Relaxed structures from a DFT study of a neutral N atom on Si's site in H-covered Si(001)-2×1, strained by +3.0% in its plane

They can include metastable forms and reference structures, such as a clean host or a free molecule. Learned potentials proposed many of the starting structures, and made any amorphous part.

A slab (H48NSi223, net moment 1 μB), relaxed in r2SCAN+rVV10 with the first 64 atoms held:
272
Lattice="15.836 0 0 0 15.836 0 0 0 32.5" pbc="T T F"
H 1.154 1.98 6
H 2.805 1.98 6
H 5.113 1.98 6
H 6.764 1.98 6
H 9.072 1.98 6
H 10.723 1.98 6
H 13.031 1.98 6
H 14.682 1.98 6
H 1.154 5.939 6
H 2.805 5.939 6
H 5.113 5.939 6
H 6.764 5.939 6
H 9.072 5.939 6
H 10.723 5.939 6
H 13.031 5.939 6
H 14.682 5.939 6
H 1.154 9.898 6
H 2.805 9.898 6
H 5.113 9.898 6
H 6.764 9.898 6
H 9.072 9.898 6
H 10.723 9.898 6
H 13.031 9.898 6
H 14.682 9.898 6
H 1.154 13.857 6
H 2.805 13.857 6
H 5.113 13.857 6
H 6.764 13.857 6
H 9.072 13.857 6
H 10.723 13.857 6
H 13.031 13.857 6
H 14.682 13.857 6
Si 0 1.98 6.942
Si 3.959 1.98 6.942
Si 7.918 1.98 6.942
Si 11.877 1.98 6.942
Si 0 5.939 6.942
Si 3.959 5.939 6.942
Si 7.918 5.939 6.942
Si 11.877 5.939 6.942
Si 0 9.898 6.942
Si 3.959 9.898 6.942
Si 7.918 9.898 6.942
Si 11.877 9.898 6.942
Si 0 13.857 6.942
Si 3.959 13.857 6.942
Si 7.918 13.857 6.942
Si 11.877 13.857 6.942
Si 0 0 8.273
Si 3.959 0 8.273
Si 7.918 0 8.273
Si 11.877 0 8.273
Si 0 3.959 8.273
Si 3.959 3.959 8.273
Si 7.918 3.959 8.273
Si 11.877 3.959 8.273
Si 0 7.918 8.273
Si 3.959 7.918 8.273
Si 7.918 7.918 8.273
Si 11.877 7.918 8.273
Si 0 11.877 8.273
Si 3.959 11.877 8.273
Si 7.918 11.877 8.273
Si 11.877 11.877 8.273
Si 1.979 -0.001 9.598
Si 5.939 0 9.603
Si 9.898 0 9.597
Si 13.856 0 9.603
Si 1.979 3.959 9.598
Si 5.939 3.959 9.604
Si 9.898 3.959 9.597
Si 13.856 3.959 9.604
Si 1.979 7.918 9.598
Si 5.939 7.918 9.604
Si 9.898 7.918 9.597
Si 13.856 7.918 9.604
Si 1.979 11.878 9.598
Si 5.939 11.877 9.603
Si 9.898 11.877 9.597
Si 13.856 11.877 9.603
Si 1.98 1.978 10.923
Si 5.94 1.979 10.934
Si 9.898 1.979 10.922
Si 13.855 1.979 10.934
Si 1.979 5.938 10.924
Si 5.94 5.938 10.934
Si 9.898 5.939 10.922
Si 13.856 5.939 10.934
Si 1.98 9.899 10.923
Si 5.94 9.898 10.934
Si 9.898 9.898 10.922
Si 13.855 9.899 10.934
Si 1.978 13.856 10.927
Si 5.941 13.856 10.934
Si 9.897 13.857 10.923
Si 13.853 13.857 10.934
Si 0.006 1.977 12.255
Si 3.954 1.978 12.255
Si 7.927 1.979 12.256
Si 11.869 1.979 12.257
Si 0.005 5.938 12.257
Si 3.953 5.939 12.256
Si 7.926 5.938 12.257
Si 11.869 5.939 12.257
Si 0.006 9.9 12.255
Si 3.954 9.899 12.255
Si 7.927 9.898 12.256
Si 11.869 9.899 12.257
Si 0 13.856 12.258
Si 3.956 13.857 12.257
Si 7.927 13.856 12.258
Si 11.867 13.857 12.259
Si 0.004 -0.001 13.587
Si 3.955 0 13.585
Si 7.93 0 13.587
Si 11.863 0.001 13.587
Si 0.008 3.956 13.582
Si 3.952 3.958 13.582
Si 7.93 3.958 13.584
Si 11.866 3.959 13.584
Si 0.008 7.921 13.582
Si 3.952 7.92 13.582
Si 7.93 7.918 13.584
Si 11.866 7.919 13.584
Si 0.004 11.878 13.587
Si 3.955 11.877 13.585
Si 7.93 11.876 13.587
Si 11.863 11.877 13.587
Si 5.944 0.002 14.895
Si 9.897 0.002 14.943
Si 13.849 0.002 14.896
Si 1.98 3.955 14.928
Si 5.942 3.958 14.889
Si 9.898 3.959 14.938
Si 13.855 3.957 14.889
Si 1.98 7.922 14.928
Si 5.942 7.919 14.889
Si 9.898 7.918 14.938
Si 13.855 7.92 14.889
Si 1.98 11.883 14.927
Si 5.944 11.875 14.895
Si 9.897 11.875 14.943
Si 13.849 11.874 14.896
Si 1.98 15.83 14.927
Si 5.945 1.983 16.214
Si 13.844 1.983 16.218
Si 5.942 5.939 16.204
Si 13.859 5.938 16.202
Si 5.945 9.895 16.214
Si 13.844 9.893 16.218
Si 5.944 13.857 16.212
Si 13.854 13.856 16.211
Si 1.977 1.97 16.259
Si 9.895 1.984 16.283
Si 1.98 5.939 16.257
Si 9.899 5.939 16.274
Si 1.977 9.907 16.259
Si 9.895 9.893 16.283
Si 1.987 13.857 16.274
Si 9.897 13.856 16.279
Si 3.989 1.968 17.555
Si 7.886 1.99 17.587
Si 11.901 1.992 17.592
Si 15.802 1.97 17.556
Si 3.992 5.938 17.551
Si 7.885 5.939 17.57
Si 11.919 5.938 17.564
Si 15.806 5.939 17.556
Si 3.989 9.908 17.555
Si 7.886 9.887 17.587
Si 11.901 9.885 17.592
Si 15.802 9.907 17.556
Si 4.004 13.856 17.576
Si 7.884 13.857 17.577
Si 11.911 13.856 17.575
Si 15.805 13.857 17.563
Si 4.018 0.002 18.903
Si 7.872 0.003 18.906
Si 11.924 0 18.907
Si 3.994 3.953 18.865
Si 7.871 3.978 18.918
Si 11.92 3.986 18.92
Si 15.795 3.95 18.872
Si 3.994 7.924 18.865
Si 7.871 7.9 18.918
Si 11.92 7.891 18.92
Si 15.795 7.927 18.872
Si 4.018 11.875 18.903
Si 7.872 11.874 18.906
Si 11.924 11.877 18.907
Si 15.792 11.881 18.892
Si 15.792 15.832 18.892
Si 1.985 -0.001 20.111
Si 9.896 0 20.13
Si 1.978 3.954 20.098
Si 1.978 7.923 20.099
Si 1.985 11.878 20.111
Si 9.896 11.877 20.13
Si 9.892 3.999 20.167
Si 9.892 7.878 20.167
Si 5.95 0.009 20.348
Si 5.908 3.959 20.304
Si 13.881 3.954 20.312
Si 5.908 7.918 20.304
Si 13.881 7.923 20.312
Si 5.95 11.868 20.348
Si 13.864 11.883 20.328
Si 13.864 15.83 20.328
Si 1.989 1.98 21.392
Si 9.918 1.993 21.393
Si 1.946 5.938 21.37
Si 1.989 9.897 21.392
Si 9.918 9.884 21.393
Si 1.984 13.857 21.396
Si 9.89 13.856 21.418
Si 9.983 5.939 21.549
Si 5.729 5.938 21.595
Si 5.953 2.011 21.702
Si 13.876 1.975 21.687
Si 13.955 5.938 21.657
Si 5.953 9.866 21.702
Si 13.877 9.902 21.687
Si 5.948 13.856 21.715
Si 13.856 13.856 21.711
Si 0.141 1.976 22.879
Si 3.836 1.987 22.884
Si 11.777 1.983 22.873
Si 8.078 2.176 22.87
Si 0.153 5.938 22.885
Si 3.753 5.939 22.869
N 8.792 5.939 22.888
Si 11.948 5.939 22.881
Si 8.078 9.701 22.87
Si 0.141 9.901 22.879
Si 3.836 9.89 22.884
Si 11.778 9.895 22.873
Si 0.138 13.856 22.889
Si 3.832 13.857 22.887
Si 8.052 13.856 22.918
Si 11.739 13.857 22.902
Si 8.858 4.379 23.799
Si 8.859 7.498 23.799
Si 11.23 3.989 24.032
Si 11.231 7.889 24.032
Si 0.779 0.001 24.06
Si 3.198 0.004 24.058
Si 11.108 0.021 24.057
Si 8.689 0.105 24.054
Si 0.763 3.953 24.06
Si 3.176 3.957 24.058
Si 0.763 7.924 24.06
Si 3.176 7.92 24.058
Si 8.689 11.772 24.054
Si 0.779 11.876 24.06
Si 3.198 11.873 24.058
Si 11.109 11.856 24.057
H 8.201 4.642 25.109
H 8.202 7.235 25.109
H 0.285 0.007 25.47
H 3.691 0.005 25.468
H 11.595 0.03 25.47
H 8.221 0.087 25.473
H 0.256 3.958 25.465
H 3.684 3.984 25.462
H 11.625 3.952 25.471
H 0.255 7.919 25.465
H 3.684 7.893 25.462
H 11.624 7.925 25.471
H 8.22 11.789 25.473
H 11.595 11.847 25.47
H 0.285 11.87 25.47
H 3.691 11.872 25.468

A slab (H48NSi223, net moment 1 μB), relaxed in r2SCAN+rVV10 with the first 64 atoms held:
272
Lattice="15.836 0 0 0 15.836 0 0 0 32.5" pbc="T T F"
H 1.154 1.98 6
H 2.805 1.98 6
H 5.113 1.98 6
H 6.764 1.98 6
H 9.072 1.98 6
H 10.723 1.98 6
H 13.031 1.98 6
H 14.682 1.98 6
H 1.154 5.939 6
H 2.805 5.939 6
H 5.113 5.939 6
H 6.764 5.939 6
H 9.072 5.939 6
H 10.723 5.939 6
H 13.031 5.939 6
H 14.682 5.939 6
H 1.154 9.898 6
H 2.805 9.898 6
H 5.113 9.898 6
H 6.764 9.898 6
H 9.072 9.898 6
H 10.723 9.898 6
H 13.031 9.898 6
H 14.682 9.898 6
H 1.154 13.857 6
H 2.805 13.857 6
H 5.113 13.857 6
H 6.764 13.857 6
H 9.072 13.857 6
H 10.723 13.857 6
H 13.031 13.857 6
H 14.682 13.857 6
Si 0 1.98 6.942
Si 3.959 1.98 6.942
Si 7.918 1.98 6.942
Si 11.877 1.98 6.942
Si 0 5.939 6.942
Si 3.959 5.939 6.942
Si 7.918 5.939 6.942
Si 11.877 5.939 6.942
Si 0 9.898 6.942
Si 3.959 9.898 6.942
Si 7.918 9.898 6.942
Si 11.877 9.898 6.942
Si 0 13.857 6.942
Si 3.959 13.857 6.942
Si 7.918 13.857 6.942
Si 11.877 13.857 6.942
Si 0 0 8.273
Si 3.959 0 8.273
Si 7.918 0 8.273
Si 11.877 0 8.273
Si 0 3.959 8.273
Si 3.959 3.959 8.273
Si 7.918 3.959 8.273
Si 11.877 3.959 8.273
Si 0 7.918 8.273
Si 3.959 7.918 8.273
Si 7.918 7.918 8.273
Si 11.877 7.918 8.273
Si 0 11.877 8.273
Si 3.959 11.877 8.273
Si 7.918 11.877 8.273
Si 11.877 11.877 8.273
Si 1.977 -0.001 9.599
Si 5.938 -0.001 9.605
Si 9.898 -0.001 9.598
Si 13.858 -0.001 9.605
Si 1.979 3.96 9.598
Si 5.938 3.96 9.604
Si 9.898 3.959 9.597
Si 13.857 3.96 9.604
Si 1.979 7.918 9.597
Si 5.938 7.919 9.604
Si 9.898 7.918 9.597
Si 13.857 7.918 9.603
Si 1.978 11.877 9.597
Si 5.938 11.877 9.604
Si 9.898 11.877 9.597
Si 13.857 11.876 9.603
Si 1.977 1.981 10.923
Si 5.938 1.98 10.934
Si 9.9 1.98 10.922
Si 13.858 1.98 10.934
Si 1.977 5.94 10.923
Si 5.938 5.94 10.934
Si 9.899 5.94 10.922
Si 13.858 5.94 10.934
Si 1.977 9.897 10.922
Si 5.938 9.898 10.934
Si 9.899 9.897 10.922
Si 13.857 9.897 10.933
Si 1.974 13.854 10.925
Si 5.937 13.855 10.935
Si 9.901 13.855 10.923
Si 13.86 13.853 10.935
Si 0.006 1.982 12.26
Si 3.949 1.981 12.255
Si 7.927 1.979 12.254
Si 11.873 1.981 12.256
Si 0.006 5.942 12.26
Si 3.949 5.942 12.255
Si 7.926 5.94 12.255
Si 11.872 5.941 12.256
Si 0.005 9.895 12.258
Si 3.948 9.899 12.254
Si 7.926 9.897 12.254
Si 11.872 9.897 12.255
Si 0.005 13.849 12.269
Si 3.946 13.855 12.254
Si 7.927 13.853 12.255
Si 11.876 13.853 12.256
Si 0.008 0.001 13.587
Si 3.944 -0.001 13.579
Si 11.875 -0.001 13.58
Si 0.008 3.964 13.59
Si 3.946 3.962 13.581
Si 7.93 3.96 13.581
Si 11.871 3.962 13.583
Si 0.008 7.921 13.591
Si 3.946 7.922 13.583
Si 7.93 7.92 13.583
Si 11.87 7.92 13.585
Si 0.006 11.863 13.601
Si 3.941 11.877 13.583
Si 7.93 11.874 13.585
Si 11.873 11.874 13.586
Si 7.931 15.834 13.58
Si 1.977 -0.001 14.936
Si 13.857 0.004 14.897
Si 1.98 3.965 14.939
Si 5.937 3.962 14.88
Si 9.902 3.961 14.93
Si 13.855 3.968 14.898
Si 1.98 7.921 14.941
Si 5.938 7.923 14.883
Si 9.901 7.921 14.934
Si 13.855 7.922 14.899
Si 1.979 11.864 14.95
Si 5.932 11.876 14.879
Si 9.905 11.876 14.932
Si 13.851 11.863 14.911
Si 5.936 15.832 14.875
Si 9.906 15.831 14.925
Si 5.935 1.976 16.186
Si 13.857 1.989 16.216
Si 5.939 5.943 16.196
Si 13.854 5.949 16.22
Si 5.935 9.902 16.2
Si 13.845 9.881 16.246
Si 5.934 13.853 16.193
Si 13.857 13.855 16.21
Si 1.976 1.982 16.272
Si 9.909 1.974 16.256
Si 1.981 5.946 16.28
Si 9.901 5.942 16.269
Si 1.991 9.884 16.302
Si 9.904 9.9 16.274
Si 1.97 13.853 16.272
Si 9.904 13.855 16.268
Si 7.887 1.964 17.525
Si 7.883 9.921 17.544
Si 7.881 13.853 17.547
Si 3.996 1.974 17.553
Si 11.91 1.99 17.574
Si 15.801 1.991 17.578
Si 4.004 5.94 17.567
Si 7.882 5.943 17.552
Si 11.907 5.949 17.581
Si 15.802 5.947 17.578
Si 4.02 9.873 17.601
Si 11.891 9.878 17.617
Si 15.804 9.892 17.593
Si 3.988 13.843 17.551
Si 11.917 13.858 17.57
Si 15.794 13.863 17.577
Si 7.876 3.936 18.839
Si 11.927 0.007 18.894
Si 15.772 0.012 18.906
Si 4.008 3.958 18.876
Si 11.925 3.978 18.904
Si 15.793 3.974 18.91
Si 4.061 7.882 18.949
Si 7.869 7.948 18.854
Si 15.799 7.912 18.926
Si 4.016 11.873 18.898
Si 7.873 11.887 18.889
Si 11.928 11.885 18.911
Si 15.789 11.884 18.906
Si 3.989 15.822 18.867
Si 7.859 15.83 18.862
Si 11.883 7.889 18.97
Si 9.885 0.008 20.079
Si 1.997 3.964 20.115
Si 9.878 3.988 20.091
Si 2.013 7.902 20.135
Si 1.987 11.875 20.116
Si 9.896 11.908 20.119
Si 1.972 15.834 20.106
Si 9.806 7.917 20.177
Si 5.959 3.915 20.267
Si 13.854 3.981 20.337
Si 5.949 11.873 20.328
Si 13.863 11.897 20.346
Si 5.916 15.803 20.278
Si 13.842 0.032 20.352
Si 6.042 7.872 20.381
Si 13.854 7.923 20.356
Si 9.853 1.991 21.338
Si 1.968 1.978 21.388
Si 2.088 5.925 21.423
Si 2.005 9.894 21.4
Si 9.891 9.937 21.41
Si 1.979 13.857 21.394
Si 9.889 13.896 21.394
Si 9.604 5.916 21.451
Si 5.897 1.936 21.619
Si 13.823 2.025 21.733
Si 6.326 5.81 21.676
Si 13.832 5.947 21.718
Si 5.962 9.896 21.707
Si 13.877 9.915 21.717
Si 5.935 13.86 21.689
Si 13.852 13.885 21.718
N 8.036 5.521 22.327
Si 7.972 2.036 22.785
Si 11.616 6.008 22.841
Si 0.131 1.996 22.895
Si 3.826 1.971 22.856
Si 11.655 2.064 22.875
Si 0.178 5.932 22.885
Si 4.036 5.909 22.89
Si 0.166 9.888 22.899
Si 3.855 9.894 22.887
Si 8.054 10.037 22.902
Si 11.757 9.962 22.887
Si 0.137 13.861 22.893
Si 3.829 13.859 22.879
Si 11.73 13.926 22.893
Si 8.039 13.956 22.879
Si 8.428 4.245 23.547
Si 10.837 4.072 23.948
Si 3.196 0.004 24.05
Si 8.646 0.116 24.043
Si 3.255 3.957 24.048
Si 3.276 7.886 24.044
Si 0.777 0.009 24.061
Si 11.06 0.081 24.057
Si 0.827 3.965 24.065
Si 0.844 7.899 24.058
Si 11.168 7.994 24.08
Si 8.833 8.215 24.105
Si 0.79 11.878 24.064
Si 3.21 11.877 24.058
Si 11.104 11.947 24.066
Si 8.688 12.006 24.076
H 7.733 4.607 24.816
H 8.058 7.579 25.207
H 8.132 0.102 25.445
H 11.051 4.044 25.427
H 0.29 0.007 25.473
H 3.698 0.014 25.457
H 11.549 0.085 25.468
H 3.738 3.9 25.461
H 0.353 3.964 25.482
H 0.375 7.9 25.477
H 3.747 7.928 25.462
H 11.729 7.933 25.462
H 0.301 11.876 25.476
H 3.707 11.887 25.467
H 11.608 11.935 25.472
H 8.189 11.98 25.483

A slab (H48NSi223, net moment 1 μB), relaxed in r2SCAN+rVV10 with the first 64 atoms held:
272
Lattice="15.836 0 0 0 15.836 0 0 0 32.5" pbc="T T F"
H 1.154 1.98 6
H 2.805 1.98 6
H 5.113 1.98 6
H 6.764 1.98 6
H 9.072 1.98 6
H 10.723 1.98 6
H 13.031 1.98 6
H 14.682 1.98 6
H 1.154 5.939 6
H 2.805 5.939 6
H 5.113 5.939 6
H 6.764 5.939 6
H 9.072 5.939 6
H 10.723 5.939 6
H 13.031 5.939 6
H 14.682 5.939 6
H 1.154 9.898 6
H 2.805 9.898 6
H 5.113 9.898 6
H 6.764 9.898 6
H 9.072 9.898 6
H 10.723 9.898 6
H 13.031 9.898 6
H 14.682 9.898 6
H 1.154 13.857 6
H 2.805 13.857 6
H 5.113 13.857 6
H 6.764 13.857 6
H 9.072 13.857 6
H 10.723 13.857 6
H 13.031 13.857 6
H 14.682 13.857 6
Si 0 1.98 6.942
Si 3.959 1.98 6.942
Si 7.918 1.98 6.942
Si 11.877 1.98 6.942
Si 0 5.939 6.942
Si 3.959 5.939 6.942
Si 7.918 5.939 6.942
Si 11.877 5.939 6.942
Si 0 9.898 6.942
Si 3.959 9.898 6.942
Si 7.918 9.898 6.942
Si 11.877 9.898 6.942
Si 0 13.857 6.942
Si 3.959 13.857 6.942
Si 7.918 13.857 6.942
Si 11.877 13.857 6.942
Si 0 0 8.273
Si 3.959 0 8.273
Si 7.918 0 8.273
Si 11.877 0 8.273
Si 0 3.959 8.273
Si 3.959 3.959 8.273
Si 7.918 3.959 8.273
Si 11.877 3.959 8.273
Si 0 7.918 8.273
Si 3.959 7.918 8.273
Si 7.918 7.918 8.273
Si 11.877 7.918 8.273
Si 0 11.877 8.273
Si 3.959 11.877 8.273
Si 7.918 11.877 8.273
Si 11.877 11.877 8.273
Si 5.94 -0.001 9.605
Si 9.897 -0.001 9.596
Si 1.98 3.958 9.597
Si 5.939 3.958 9.604
Si 9.897 3.958 9.596
Si 13.856 3.958 9.605
Si 1.98 7.919 9.597
Si 5.939 7.919 9.604
Si 9.897 7.919 9.596
Si 13.856 7.92 9.605
Si 1.98 11.879 9.598
Si 5.94 11.878 9.605
Si 9.897 11.878 9.596
Si 13.855 11.881 9.606
Si 1.98 15.834 9.598
Si 13.855 15.832 9.606
Si 1.981 1.977 10.922
Si 5.942 1.978 10.934
Si 9.897 1.978 10.919
Si 13.854 1.975 10.934
Si 1.98 5.939 10.921
Si 5.94 5.938 10.933
Si 9.897 5.939 10.919
Si 13.854 5.939 10.934
Si 1.981 9.9 10.922
Si 5.942 9.899 10.934
Si 9.897 9.899 10.919
Si 13.855 9.902 10.934
Si 1.983 13.856 10.927
Si 5.942 13.857 10.938
Si 9.894 13.857 10.921
Si 13.849 13.856 10.946
Si 0.007 1.974 12.252
Si 3.956 1.978 12.255
Si 7.929 1.978 12.256
Si 11.866 1.976 12.255
Si 0.006 5.938 12.252
Si 3.954 5.939 12.253
Si 7.928 5.938 12.255
Si 11.866 5.939 12.255
Si 0.007 9.903 12.252
Si 3.956 9.9 12.255
Si 7.929 9.899 12.256
Si 11.866 9.901 12.255
Si 0.008 13.856 12.259
Si 3.958 13.857 12.263
Si 7.929 13.856 12.263
Si 11.852 13.857 12.269
Si 0.012 -0.001 13.588
Si 3.959 0.003 13.591
Si 7.934 0.002 13.591
Si 11.85 0.005 13.596
Si 0.006 3.954 13.574
Si 3.952 3.958 13.579
Si 7.932 3.958 13.582
Si 11.863 3.956 13.579
Si 0.006 7.923 13.574
Si 3.952 7.92 13.579
Si 7.932 7.918 13.582
Si 11.863 7.922 13.579
Si 0.012 11.878 13.588
Si 3.959 11.874 13.591
Si 7.934 11.875 13.591
Si 11.85 11.872 13.596
Si 1.989 -0.001 14.937
Si 5.952 0.005 14.899
Si 1.976 3.953 14.919
Si 5.943 3.96 14.884
Si 9.899 3.958 14.937
Si 13.852 3.955 14.878
Si 1.976 7.924 14.919
Si 5.943 7.918 14.884
Si 9.899 7.919 14.937
Si 13.852 7.922 14.878
Si 1.989 11.878 14.938
Si 5.952 11.872 14.899
Si 13.848 11.882 14.882
Si 13.848 15.831 14.882
Si 9.885 0.015 14.969
Si 9.885 11.862 14.969
Si 5.95 1.991 16.216
Si 13.842 1.973 16.191
Si 1.963 5.939 16.237
Si 5.942 5.939 16.196
Si 13.85 5.939 16.188
Si 5.95 9.886 16.216
Si 13.842 9.904 16.191
Si 5.96 13.857 16.21
Si 13.86 13.857 16.205
Si 1.983 1.982 16.27
Si 9.874 2.008 16.318
Si 9.909 5.939 16.264
Si 1.983 9.895 16.27
Si 9.874 9.869 16.318
Si 2.001 13.857 16.279
Si 9.906 13.857 16.291
Si 15.786 1.964 17.537
Si 3.972 5.939 17.517
Si 7.898 5.939 17.549
Si 15.791 5.939 17.54
Si 15.787 9.913 17.537
Si 4.008 1.982 17.563
Si 7.849 2.038 17.643
Si 11.913 1.986 17.577
Si 11.92 5.938 17.565
Si 7.849 9.839 17.643
Si 4.008 9.895 17.563
Si 11.914 9.891 17.577
Si 4.027 13.857 17.576
Si 7.895 13.857 17.584
Si 11.928 13.856 17.584
Si 15.812 13.857 17.555
Si 15.751 3.942 18.844
Si 15.751 7.936 18.844
Si 4.044 0.01 18.896
Si 7.888 0.016 18.905
Si 11.949 0.007 18.909
Si 3.991 3.981 18.859
Si 11.921 3.967 18.903
Si 3.991 7.896 18.859
Si 11.921 7.91 18.903
Si 4.044 11.867 18.896
Si 7.888 11.862 18.905
Si 11.949 11.87 18.909
Si 15.805 11.881 18.881
Si 15.805 15.832 18.881
Si 7.814 4.066 18.99
Si 7.814 7.811 18.99
Si 1.944 3.935 20.021
Si 1.944 7.942 20.021
Si 9.919 0.012 20.124
Si 9.899 3.985 20.14
Si 9.899 7.892 20.14
Si 2.005 11.882 20.09
Si 9.919 11.865 20.124
Si 2.005 15.831 20.09
Si 13.895 0.002 20.335
Si 5.976 0.07 20.336
Si 13.865 3.961 20.325
Si 13.865 7.916 20.325
Si 5.976 11.807 20.336
Si 13.895 11.875 20.335
Si 5.803 4.309 20.405
Si 5.803 7.568 20.404
Si 1.932 5.939 21.227
N 5.417 5.939 21.215
Si 2.025 1.981 21.35
Si 2.025 9.896 21.35
Si 9.938 1.998 21.409
Si 9.938 9.879 21.408
Si 2.012 13.857 21.382
Si 9.922 13.857 21.393
Si 10.005 5.939 21.453
Si 13.921 1.986 21.703
Si 5.985 2.141 21.688
Si 13.916 5.939 21.7
Si 5.985 9.736 21.688
Si 13.922 9.891 21.703
Si 5.972 13.857 21.691
Si 13.893 13.857 21.708
Si 3.978 5.938 22.365
Si 3.892 1.973 22.826
Si 0.208 5.939 22.821
Si 3.892 9.904 22.826
Si 0.22 2.003 22.879
Si 8.098 2.02 22.904
Si 11.81 1.972 22.879
Si 11.85 5.939 22.931
Si 0.22 9.874 22.879
Si 8.098 9.857 22.904
Si 11.81 9.906 22.879
Si 0.177 13.857 22.888
Si 3.866 13.856 22.869
Si 8.075 13.856 22.882
Si 11.772 13.857 22.882
Si 8.33 5.938 23.081
Si 3.401 4.066 23.799
Si 3.401 7.81 23.799
Si 3.247 0.012 24.037
Si 8.71 0.009 24.047
Si 0.969 4.01 23.972
Si 0.969 7.867 23.972
Si 3.247 11.865 24.037
Si 8.71 11.868 24.047
Si 0.831 0.012 24.05
Si 11.134 0.002 24.052
Si 11.247 3.934 24.1
Si 11.247 7.944 24.1
Si 0.831 11.865 24.05
Si 11.134 11.876 24.052
Si 8.833 3.913 24.173
Si 8.833 7.964 24.173
H 3.971 4.228 25.172
H 3.971 7.649 25.172
H 3.757 0.025 25.44
H 0.601 4.035 25.42
H 0.601 7.842 25.42
H 3.757 11.853 25.44
H 0.346 0.02 25.463
H 8.223 0.008 25.46
H 11.62 0.001 25.465
H 11.793 3.909 25.491
H 11.792 7.969 25.491
H 0.346 11.857 25.463
H 8.223 11.869 25.46
H 11.62 11.876 25.465
H 8.346 3.882 25.583
H 8.346 7.995 25.583
